Calculated properties

At the r²SCAN level, the (011) Ti2NbPt3Al2Ge surface (space group Imm2, no. 44) shows a γ_surf of 1.95 J m-2.

According to r²SCAN, the (001) Na7Ca2Pd surface (space group P4/nmm, no. 129) has a γ_surf of 0.21 J m-2.

According to r²SCAN, the (131) Ta5Mo4B2 surface (space group Cmmm, no. 65) has a γ_surf of 3.14 J m-2.

At the r2SCAN+rVV10 level, the (110) In2ClF2 surface (space group I4/mmm, no. 139) shows a γ_surf of 0.12 J m-2.

At the r²SCAN level, the (311) spinel zinc cobaltite surface (spin polarization neglected) shows a γ_surf of 2.26 J m-2.

At the r²SCAN level, the (102) CaCu4Si3 surface (space group P4/mmm, no. 123) shows a γ_surf of 1.12 J m-2.

At the r2SCAN+rVV10 level, the (001) surface plane of TcF4 (technetium tetrafluoride) (space group I4/mmm, no. 139) shows a γ_surf of 0.30 J m-2.

At the r²SCAN level, the (213) Ca3Ag4I10 surface (space group P-1, no. 2) (remark: perhaps lowered by a distortion) shows a γ_surf of 0.15 J m-2.

At the r²SCAN level, the (01-12) K4PtHf4O12 surface (space group P-3m1, no. 164) (remark: may be polar) shows a γ_surf of 1.22 J m-2.

According to r²SCAN, the (321) K4HgGa12Sb4P6 surface (space group I-43m, no. 217) (remark: perhaps lowered by a distortion) has a γ_surf of 0.65 J m-2.

At the r2SCAN+rVV10 level, the (110) Li2InSb surface (space group Fm-3m, no. 225) (remark: perhaps lowered by a distortion) shows a γ_surf of 0.49 J m-2.

According to r2SCAN+rVV10, the (01-13) Li2CdTe2 surface (space group P3m1, no. 156) has a γ_surf of 0.35 J m-2.

At the r²SCAN level, the (150) Lu3SiSe2 surface (space group Immm, no. 71) shows a γ_surf of 0.78 J m-2.

According to r²SCAN, the (112) Zr2Al5Si surface (space group P-4m2, no. 115) has a γ_surf of 1.56 J m-2.

According to r²SCAN, the (211) Ca2TiO4 surface (space group Fd-3m, no. 227) has a γ_surf of 0.99 J m-2.

According to r²SCAN, the (310) TiPdPb surface (space group I-4c2, no. 120) (remark: perhaps lowered by a distortion) has a γ_surf of 1.12 J m-2.